{"formula": "CeNiAsO", "sg": "P4/nmm, no. 129", "xc": "r²SCAN", "mean Bader charge (Ce) [e]": 2.01, "mean Bader charge (Ni) [e]": 0.01, "mean Bader charge (As) [e]": -0.72, "mean Bader charge (O) [e]": -1.30}
{"formula": "Li2PbUO6", "sg": "R3", "xc": "r²SCAN", "mean Bader charge (Li) [e]": 0.91, "mean Bader charge (Pb) [e]": 2.19, "mean Bader charge (U) [e]": 3.01, "mean Bader charge (O) [e]": -1.17}
{"formula": "Fe₇P₄", "sg": "P-6m2, no. 187", "xc": "r²SCAN", "mean Bader charge (Fe) [e]": 0.45, "mean Bader charge (P) [e]": -0.79}
{"formula": "Sr₂Ir₃Ge₅", "sg": "Ibam, no. 72", "xc": "r²SCAN", "mean Bader charge (Sr) [e]": 1.38, "mean Bader charge (Ir) [e]": -1.05, "mean Bader charge (Ge) [e]": 0.08}
{"formula": "CeUH₂Br₄", "sg": "P-6m2, no. 187", "xc": "r2SCAN+rVV10", "mean Bader charge (Ce) [e]": 1.88, "mean Bader charge (U) [e]": 1.92, "mean Bader charge (H) [e]": -0.60, "mean Bader charge (Br) [e]": -0.65}
{"formula": "Zr₂TiPt₉", "sg": "P4/mmm, no. 123", "xc": "r²SCAN", "mean Bader charge (Zr) [e]": 1.96, "mean Bader charge (Ti) [e]": 1.70, "mean Bader charge (Pt) [e]": -0.62}
{"formula": "MnZn₆", "sg": "Fm-3m, no. 225", "xc": "r²SCAN", "mean Bader charge (Mn) [e]": 0.30, "mean Bader charge (Zn) [e]": -0.05}
{"formula": "KMgCl₂F", "sg": "P4/mmm, no. 123", "xc": "r²SCAN", "mean Bader charge (K) [e]": 0.87, "mean Bader charge (Mg) [e]": 1.77, "mean Bader charge (Cl) [e]": -0.86, "mean Bader charge (F) [e]": -0.92}
{"formula": "NiTa₂Te₂O₁₀", "sg": "P-1, no. 2", "xc": "r2SCAN+U", "mean Bader charge (Ni) [e]": 1.42, "mean Bader charge (Ta) [e]": 2.98, "mean Bader charge (Te) [e]": 2.48, "mean Bader charge (O) [e]": -1.23}
{"formula": "Pd₆AuSb", "sg": "P-6m2, no. 187", "xc": "r²SCAN", "mean Bader charge (Pd) [e]": -0.09, "mean Bader charge (Au) [e]": -0.17, "mean Bader charge (Sb) [e]": 0.68}
{"formula": "Ti₂Ta₅", "sg": "I4/mmm, no. 139", "xc": "r²SCAN", "mean Bader charge (Ti) [e]": 0.66, "mean Bader charge (Ta) [e]": -0.27}
{"formula": "CoPt₉Sn₂", "sg": "P4/mmm, no. 123", "xc": "r²SCAN", "mean Bader charge (Co) [e]": 0.82, "mean Bader charge (Pt) [e]": -0.37, "mean Bader charge (Sn) [e]": 1.24}